{"formula": "unterminated α-Al2O3(1-102)", "case": "recoil ejection of O from the surface, 13.66 eV primary knock-on atom O, 0.92 Å deeper than the outermost atom, 4 O–Al bonds to the slab, directed along the normal toward vacuum, 1.22 nm² cell, 0 K, one simulation", "xc": "r2SCAN molecular dynamics", "local moment μ_O (within atomic spheres, t = 42.47 fs) [μB]": 1.11, "local moment μ_O (within atomic spheres, t = 54.51 fs) [μB]": 1.22, "local moment μ_O (within atomic spheres, t = 67 fs) [μB]": 1.28, "local moment μ_O (within atomic spheres, t = 84.7 fs) [μB]": 1.35, "local moment μ_O (within atomic spheres, t = 105.7 fs) [μB]": 1.41}